Simulation summary

Q: What does RPBE give for the (100) surface of AgCuAs2S2 (Pmn21) (5.7 Å film) (remark: doubtful: it includes the strain energy of another functional's geometry)?
A: The surface energy σ is 0.29 J m⁻².

Task: estimate the DFT (PBE) result for the (112̄0) surface of Ga₃PAsSb (P3m1) (6.1 Å film) (remark: doubtful: it includes the strain energy of another functional's geometry).
Answer: surface energy σ 0.51 J m⁻²

Task: estimate the DFT (PBEsol) result for the (11-20) surface of PtSeTe (P3m1) (5.9 Å film).
Answer: surface energy σ 0.86 J m⁻²

Q: What does PET-OMat-S (machine-learned potential) give for the (0 1 0) surface of ordered Sn₀.₅Ge₀.₅Te (Cm) (6.4 Å film)?
A: The surface energy σ is 0.33 J m⁻².

Task: estimate the DFT (PBEsol) result for the (110) surface of PtPdNi2 (Pmmm) (8.7 Å film) (remark: doubtful: it includes the strain energy of another functional's geometry).
Answer: surface energy σ 1.95 J m⁻²

Task: estimate the DFT (PBEsol) result for the (112̄0) surface of ordered CdS₀.₇₅Te₀.₂₅ (R3̄m) (9.7 Å film).
Answer: surface energy σ 0.60 J m⁻²

Q: What does PET-OMAD-S (machine-learned potential) give for the (010) surface of In3GaAs4 (Cm) (10.6 Å film)?
A: The surface energy σ is 0.53 J m⁻².

Q: What does DFT-LDA give for the (1 0 0) surface of Al₅In₂ (C2/m) (8.9 Å film)?
A: The surface energy σ is 0.94 J m⁻².

Task: estimate the r²SCAN+rVV10+SOC result for the (0 1 0) surface of indium(I) iodide (Cmcm) (18.7 Å film).
Answer: surface energy σ 0.21 J m⁻²

Q: What does DFT (PBEsol) give for the (101̄0) surface of Al₂Ru₄NbTi (R3̄m) (5.0 Å film)?
A: The surface energy σ is 3.01 J m⁻².

Task: estimate the revPBE+D3(BJ) result for the (001) surface of Au (Fm-3m) (8.3 Å film).
Answer: surface energy σ 1.96 J m⁻²
In experiments on Au (Fm-3m), the mean surface energy is 1.39 J/m² (polycrystal).

Task: estimate the DFT (PBEsol) result for the (100) surface of MgSiO3 (C2/m) (5.2 Å film).
Answer: surface energy σ 1.07 J m⁻²

Q: What does DFT (PBE) give for the (100) surface of HfWTe8 (P422) (19.4 Å film) (remark: doubtful: it includes the strain energy of another functional's geometry)?
A: The surface energy σ is 0.10 J m⁻².

Q: What does DFT (PBEsol) give for the (0 1 0) surface of ordered GaAs₀.₈Sb₀.₂ (Cm) (6.1 Å film)?
A: The surface energy σ is 0.68 J m⁻².

Task: estimate the DFT (PBE) result for the (0 1 0) surface of CoFe₃ (Cmmm) (8.1 Å film).
Answer: surface energy σ 2.34 J m⁻²

Q: What does DFT-LDA give for the (112̄0) surface of bismuth antimonide (R3m) (11.2 Å film) (remark: doubtful: it includes the strain energy of another functional's geometry)?
A: The surface energy σ is 0.53 J m⁻².

Task: estimate the DFT (PBE) result for the (010) surface of CdCuGe (Ima2) (6.3 Å film) (remark: doubtful: it includes the strain energy of another functional's geometry).
Answer: surface energy σ 0.64 J m⁻²

Task: estimate the DFT (PBE) result for the (1 0 0) surface of Ni₂YGe₂ (I4/mmm) (8.1 Å film).
Answer: surface energy σ 1.45 J m⁻²

Q: What does DFT-LDA give for the (110) surface of Fe2CoNi (P4/mmm) (4.0 Å film) (remark: doubtful: the cells may differ in a second way, such as a distortion that only some of them made, so their differences needn't come from the stated change)?
A: The surface energy σ is 2.45 J m⁻².

Task: estimate the DFT (PBEsol) result for the (0001) surface of alpha-quartz germanium oxide (9.5 Å film).
Answer: surface energy σ 0.94 J m⁻²

Task: estimate the PET-MAD-S 1.6 (machine-learned potential) result for the (112̄0) surface of NbTiC₂ (R3̄m) (6.2 Å film).
Answer: surface energy σ 3.63 J m⁻²

Q: What does DFT (r2SCAN) give for the (110) surface of TiS2 (I-42d) (9.6 Å film) (remark: doubtful: it includes the strain energy of another functional's geometry)?
A: The surface energy σ is 0.08 J m⁻².

Task: estimate the PET-MAD-S 1.6 (machine-learned potential) result for the (0 0 1) surface of W₂Ta (Fmmm) (6.7 Å film).
Answer: surface energy σ 3.52 J m⁻²

Task: estimate the PW91 result for the (001) surface of rock-salt TiC (Fm-3m) (8.6 Å film) (remark: doubtful: it includes the strain energy of another functional's geometry).
Answer: surface energy σ 1.62 J m⁻²
Measurements on TiC (Fm-3m) find a mean surface energy of 1.19 J/m² (polycrystal).

Task: estimate the MACE-MPA-0 (machine-learned potential) result for the (10-10) surface of NaBaP (P-62m) (13.6 Å film).
Answer: surface energy σ 0.57 J m⁻²

Q: What does DFT (PBE) give for the (0 0 1) surface of ordered Ge₀.₅Si₀.₅O₂ (P2/c) (9.3 Å film)?
A: The surface energy σ is 1.17 J m⁻².

Task: estimate the DFT (PBE) result for the (112̄0) surface of Ag₆Au (R3̄) (3.8 Å film) (remark: doubtful: it includes the strain energy of another functional's geometry).
Answer: surface energy σ 0.82 J m⁻²

Q: What does DFT (r2SCAN) give for the (1 0 0) surface of Al₂GaP₃ (I4̄m2) (5.8 Å film) (remark: doubtful: it includes the strain energy of another functional's geometry)?
A: The surface energy σ is 1.06 J m⁻².

Task: estimate the DFT (r2SCAN) result for the (101̄0) surface of ordered Sc₀.₅Al₀.₅N (R3̄m) (5.2 Å film) (remark: doubtful: it includes the strain energy of another functional's geometry).
Answer: surface energy σ 2.98 J m⁻²

Q: What does RPBE give for the (1 0 0) surface of AlNaGe (P4/nmm) (4.2 Å film) (remark: doubtful: it includes the strain energy of another functional's geometry)?
A: The surface energy σ is 0.48 J m⁻².

Task: estimate the PW91 result for the (0 0 1) surface of beta-antimony(III,V) oxide (6.5 Å film) (remark: doubtful: it includes the strain energy of another functional's geometry).
Answer: surface energy σ 1.28 J m⁻²

Task: estimate the SevenNet-l3i5 (machine-learned potential) result for the (112̄0) surface of WHfN₂ (P6̄m2) (5.9 Å film).
Answer: surface energy σ 1.45 J m⁻²